With r2SCAN, we obtain for VRhIrPt [Pmmm] a site moments (V) of 0.94 μB, a site moments (Rh) of -0.17 μB, a site moments (Ir) of -0.21 μB and a site moments (Pt) of -0.05 μB.